Cs2MgPuBr6 [Fm-3m] was studied in r2SCAN+rVV10, where its 300 K effective density of valence-band states NV equals 1e+21 cm⁻³ and its energy separation to the next valence band of the same spin equals 0.00 eV.
ZnMn3O7 [R-3] was studied in r2SCAN+U, where its 300 K effective density of valence-band states NV equals 5.8e+20 cm⁻³, its energy separation to the next valence band of the same spin equals 0.00 eV and its energy separation between the spin-up and spin-down valence-band maxima equals 0.30 eV.
Within r2SCAN+U, NaInWF6 [P-31c] is found to have a 300 K effective density of valence-band states NV of 6.6e+19 cm⁻³, an energy separation to the next valence band of the same spin of 0.18 eV and an energy separation between the spin-up and spin-down valence-band maxima of 1.12 eV.
Within r2SCAN+U, BaMn2(PO4)2 [C2] is found to have a 300 K effective density of valence-band states NV of 2.3e+20 cm⁻³, an energy separation to the next valence band of the same spin of 0.02 eV and an energy separation between the spin-up and spin-down valence-band maxima of 0.12 eV.
CaMn2(PO4)2 [C2/c] was studied in r2SCAN+U, where its 300 K effective density of valence-band states NV equals 9e+20 cm⁻³, its energy separation to the next valence band of the same spin equals 0.00 eV and its energy separation between the spin-up and spin-down valence-band maxima equals 0.14 eV.
K4(O2)6Br [Im-3] was studied in r²SCAN, where its 300 K effective density of valence-band states NV equals 2.8e+20 cm⁻³, its energy separation to the next valence band of the same spin equals 0.00 eV and its energy separation between the spin-up and spin-down valence-band maxima equals 0.01 eV.
Within r²SCAN, Li2ZnRhF8 [Cmmm] is found to have a 300 K effective density of valence-band states NV of 3.5e+20 cm⁻³, an energy separation to the next valence band of the same spin of 0.01 eV and an energy separation between the spin-up and spin-down valence-band maxima of 0.16 eV.
GdI3·9H2O [Pmmn] was studied in r2SCAN+rVV10, where its 300 K effective density of valence-band states NV equals 5.1e+20 cm⁻³, its energy separation to the next valence band of the same spin equals 0.00 eV and its energy separation between the spin-up and spin-down valence-band maxima equals 0.00 eV.
Within r2SCAN+U, K2UCl4F2 [P-1] is found to have a 300 K effective density of valence-band states NV of 7.8e+20 cm⁻³, an energy separation to the next valence band of the same spin of 0.12 eV and an energy separation between the spin-up and spin-down valence-band maxima of 1.58 eV.
NaLiPuCl6 [P-31c] was studied in r2SCAN+rVV10, where its 300 K effective density of valence-band states NV equals 1.1e+20 cm⁻³, its energy separation to the next valence band of the same spin equals 0.00 eV and its energy separation between the spin-up and spin-down valence-band maxima equals 0.75 eV.
Within r2SCAN+rVV10, NaUCl6 [C2/m] is found to have a 300 K effective density of valence-band states NV of 3.5e+21 cm⁻³, an energy separation to the next valence band of the same spin of 0.99 eV and an energy separation between the spin-up and spin-down valence-band maxima of 1.04 eV.
AgCoAsO4 [I-4] was studied in r2SCAN+U, where its 300 K effective density of valence-band states NV equals 3.2e+20 cm⁻³, its energy separation to the next valence band of the same spin equals 0.37 eV and its energy separation between the spin-up and spin-down valence-band maxima equals 0.08 eV.